zinc-blende gallium phosphide, V$_{\mathrm{Ga}}$–H$_{\mathrm{i}}$ center, charge -1, spin 1/2, about Cs symmetry, nucleus: P with 4 Ga at 2.36 to 2.38 Å, 3.82 Å from the atom with the most spin, mean of 2 alike
functional: PBEsol on HSE06 geometries
Voronoi spin population of the atom: 0.043 electrons

β-gallium(III) oxide (C2/m, monoclinic), Os$_{\mathrm{Ga}}$ center, 6-fold O-coordinated Ga site, mean distance 2.00 Å, total magnetic moment 3 μB for q = +2 and 2 μB for q = +1
functional: HISS
remark: the host also self-traps holes; such values missed their lab check
classical (Franck-Condon) emission energy for radiative hole capture at charge +1: 1.39 eV
E$_{abs}$ for hole photoemission to the valence band from q = +2 (vertical): 3.30 eV

α-aluminum oxide, Hg$_{\mathrm{Al}}$ center, total magnetic moment 2 μB for q = +1 and 1 μB for q = 0
functional: HISS
configuration-coordinate difference ΔQ between the q = +1 and q = 0 equilibrium geometries: 2.08 amu^½ Å
largest atomic displacement between the +1 and 0 charge states: 0.13 Å

low-cristobalite SiO$_{2}$ (101) facet terminated by single silanols at 4.9/nm², intact adsorbed SrCp2, surface coverage 0.61 nm⁻²
functional: r²SCAN on r²SCAN+rVV10 geometries
ΔVL on adsorption with respect to the adsorbate-free substrate: 0.50 eV

Ni (Fm-3m), open step along [11-2] on the (111) surface, unreconstructed, one layer high, from the vicinal (354) surface with terraces 9.8 Å wide, mean over the Ni atoms with 9 neighbours within 2.94 Å
functional: PBEsol
z − z$_{bulk}$ (z along the outward normal of the vicinal surface): -0.03 Å
average change from bulk in the lengths of bonds to neighboring atoms: -0.6 %
centroid of the occupied d-projected DOS with respect to E$_{F}$: -1.82 eV
local magnetic moment: 0.68 μB

HfZrO$_{4}$ (HZO) (Pc, monoclinic), Ga$_{\mathrm{Hf}}$–W$_{\mathrm{Hf}}$ center, polar orthorhombic phase, Hf and Zr in alternate (001) planes, charge -2, spin 3/2, about C1 symmetry, nucleus: Zr with 7 O at 2.04 to 2.25 Å, 3.43 Å from the atom with the most spin
functional: PBEsol on HSE06 geometries
remark: not checked against measurements; the sign means little, as η is near 1
⁹¹Zr quadrupole coupling constant C$_{Q}$: -15.3 MHz

hydroxylated m-HfO$_{2}$(001) surface with 7.6 nm⁻² of bridging OH, reaction O-H* + (O)2Zr(C5H5)(NMe2)* → (O)3Zr(C5H5)* + HNMe2 (later ligand exchange; following O-H* + ZrCp(NMe2)3 → O-Zr(C5H5)(NMe2)2* + HNMe2 and then O-H* + O-Zr(C5H5)(NMe2)2* → (O)2Zr(C5H5)(NMe2)* + HNMe2; the grafted Zr is bonded to three O of the surface), A$_{cell}$ = 1.06 nm²
functional: transition-state theory on r²SCAN+rVV10
remark: this method missed its lab check on barriers; a higher saddle may lie on the way; the products lie above the transition state
decimal log of the per-second rate constant for surmounting the reaction barrier at 100 °C: 2.9
decimal log of the per-second rate constant for surmounting the reaction barrier at 200 °C: 5.2
decimal log of the per-second rate constant for surmounting the reaction barrier at 300 °C: 6.6
decimal log of the per-second rate constant for surmounting the reaction barrier at 400 °C: 7.7

TiTaN$_{2}$ (I4$_{1}$/amd, tetragonal), V$_{\mathrm{Ta}}^{×}$ center, reconstructed defect, one titanium atom vacating its site to become an antisite on the tantalum sublattice, elemental reference state for the missing Ta
functional: r²SCAN+rVV10 on rescaled r²SCAN geometries
remark: not checked against measurements; the real crystal is probably full of vacancies, unlike this ideal one
E$_{form}$: -0.6 eV

reaction Mo(PhEt)2* + O* → Mo(cyclo[C(CHCH3)CHCHCHCHCH])(PhEt)* + OH* on Mo(111), PhEt: ethylbenzene
functional: r²SCAN+rVV10//rev-vdW-DF2
remark: the same calculation in rev-vdW-DF2 missed its lab check; an adsorbate's ring lies on the surface, and has nearly left its metal
activation energy relative to the separately adsorbed reactants: 0.67 eV

initially clean Cu(110) surface with Br at a coverage of 8.4 × 10¹⁴ cm⁻², recoil ejection of Br from the surface, outermost Br atom with 2 Br-Cu bonds to the surface, recoil along the outward surface normal, 0.72 nm² cell, 0 K
functional: RPBE on r²SCAN geometries
remark: the same calculation in r2SCAN missed its lab check on differences between elements' cohesive energies
energy required to fully detach neutral Br without re-optimisation of any atomic positions: 2.17 eV

amorphous Ga-Zn mixed oxide with a molar Ga-to-Zn ratio of 1:5, O atom (bonded to 4 Zn; 3.58 Å from the defect) at an O vacancy holding one H (charge +1; as H on metal; the missing O was bonded to 2 Ga and 1 Zn; nearest metals Ga at 1.9 Å, Ga at 2.0 Å, Zn at 2.6 Å, Zn at 3.0 Å and Zn at 3.4 Å)
functional: r²SCAN
remark: such values missed their lab check; a learned potential made the glass
C_Q(¹⁷O): -1.56 MHz
quadrupole asymmetry parameter η: 0.44

clean ($\bar{1}$11)-oriented monoclinic ZrO$_{2}$ surface, N atom (bonded to 2 C and Zr, and to Zr of the surface; one of 2 alike) of intact adsorbed Zr(NEtMe)4, surface coverage 0.75 nm⁻²
functional: PBEsol ΔSCF on r²SCAN+rVV10 geometries
remark: its lab check passed, but had no case like this
N 1s core-level binding energy (CLBE, from the surface's pre-adsorption vacuum level, aligned to one measured peak): 402.68 eV

reaction Co(CH$_{3}$CH(CH$_{3}$)NC(CH$_{2}$)NCH(CH$_{3}$)CH$_{3}$)* → Co* + CH$_{3}$CH(CH$_{3}$)NC(CH$_{2}$)NCH(CH$_{3}$)CH$_{3}$* on Co/Si-terminated CoSi$_{2}$(110)
functional: rev-vdW-DF2
remark: the saddle has no imaginary mode on a rigid slab; the barrier may be too low, as DFT didn't follow the whole path
r(Co···C) of the scissile bond in the transition structure: 3.06 Å
transition-state net Bader charge of the adsorbate: -1.63 e
change in forward activation energy on including zero-point energy: -0.05 eV

adatom of silicon on the Si-terminated (130) facet of ZrSi$_{2}$ (C49), lowest-energy termination, no surface reconstruction
functional: r²SCAN + transition-state theory with r²SCAN vibrations
remark: this method missed its lab check on pure metals' adatoms; a lower path may exist; this ideal face wouldn't be stable in equilibrium
log₁₀(D$_{∥}$ / cm² s⁻¹) of the defect at 300 °C, parallel to [001]: -9.0

amorphous InGaZnO_x (In/Ga/Zn molar ratio 1/3/6), O atom (bonded to 1 Ga and 2 Zn; 3.12 Å from the defect) at an O vacancy with one H 2.9 Å away (charge -1; as H on metal; the missing O was bonded to 1 Ga and 3 Zn; the metals nearest to the vacant site are Zn at 1.7 Å, Ga at 1.7 Å, Zn at 1.7 Å, Zn at 2.6 Å and Zn at 2.9 Å)
functional: r²SCAN
remark: not checked against measurements; a learned potential made the glass; metals trap two of the electrons, and in HSE06 such forms are almost never as stable as charge +1; without the cell's charged background, about 0.2 eV higher per unit of positive charge; with the core hole its sign may differ
initial-state O 1s core-level shift (CLS) from the mean O binding energy in the defect-free film: -0.02 eV
initial-state O 1s core-level binding energy shift relative to the same atom in the defect-free structure: -0.04 eV

Ti (P63/mmc), Cd on Ti's site
functional: r²SCAN
remark: not checked against measurements
E$_{sol}$(Cd) vs. bulk Cd: 0.16 eV